Relaxed structures from a DFT study of the gas-phase ligand exchange RuHCl(CO)3 + SiH4 → RuH2(CO)3 + SiH3Cl

They can include metastable forms and fragments. Learned potentials proposed many of the starting structures.

The products' complex (3 C, 1 Cl, 5 H, 3 O, 1 Ru and 1 Si atoms, singlet), relaxed in ωB97X-D3(BJ):
14
pbc="F F F"
Ru -0.128 0.418 -0.498
C 0.69 0.145 -2.279
O 1.146 0.012 -3.309
C -1.798 -0.471 -0.944
O -2.812 -0.925 -1.173
C 1.201 1.702 0.102
O 1.916 2.499 0.476
Cl 1.272 -2.659 1.839
H -0.861 1.725 -1.112
Si 0.123 -0.928 1.569
H 0.716 -0.981 -0.002
H 0.694 -0.009 2.573
H -0.926 0.869 0.853
H -1.235 -1.396 1.905

The reactants' complex (3 C, 1 Cl, 5 H, 3 O, 1 Ru and 1 Si atoms, singlet), relaxed in ωB97X-D3(BJ):
14
pbc="F F F"
Ru -0.197 0.591 -0.474
C 1.461 0.714 -1.514
O 2.373 0.776 -2.181
C 0.086 2.231 0.414
O 0.243 3.24 0.923
C -2.049 0.441 0.139
O -3.143 0.349 0.416
Cl -0.631 -1.39 -1.751
H -0.822 1.421 -1.665
Si 0.49 -1.732 1.066
H 1.406 -2.414 0.137
H 1.05 -1.809 2.445
H -0.897 -2.223 1.105
H 0.63 -0.193 0.94
